Calculated properties

crystal & system & method & remark & ¹⁷O quadrupolar coupling constant C_Q [MHz] \\
\hline
InGaZnO$_4$ in a low-density amorphous state at 5.53 g/cm³ & O atom (bonded to 2 In and 1 Ga; 3.86 Å from the defect) at interstitial H (charge -1; as H on metal; nearest metals Zn at 1.6 Å, In at 2.0 Å, Zn at 3.2 Å, Zn at 3.3 Å and In at 3.7 Å) & LAK on r²SCAN geometries & such values missed their lab check; a learned potential made the glass; usually not the lowest form at this charge & 2.96 \\